Simulation summary

Q: What does r2SCAN+rVV10 give for the reaction ethanedithiol → C2H5S2* + H* (by S-H scission, on the surface's metal atoms; ethanedithiol = 1,2-ethanedithiol) on bare TiN(100) surface (lateral cell area: 1.16 nm²) (remark: a structure isn't fully relaxed)?
A: The d_TS(S–H) of the bond cleaved in the reaction is 1.74 Å and the lower limit of the transition-state imaginary frequency is 1033 cm⁻¹.

Task: estimate the r2SCAN+rVV10 result for the reaction EtSH → SEt* + H* (by S-H scission; EtSH = ethanethiol) on bare copper(111) (lateral cell area: 0.88 nm²).
Answer: d_TS(S–H) of the bond cleaved in the reaction 1.68 Å, lower limit of the transition-state imaginary frequency 929 cm⁻¹ and ZPE(TS) − ZPE(separated reactants) -0.13 eV